Calculated properties

Calculations on Mg at the Σ5 (210)[001] symmetric tilt grain boundary in fcc Cu (substituting for Cu, 3.5 solute atoms per nm²) with r²SCAN yield a shortest Mg-Cu contact of 2.68 Å, a Bader charge on the magnesium solute of 1.58 e and a GB expansion along the plane normal, referenced to the clean GB of 0.23 Å.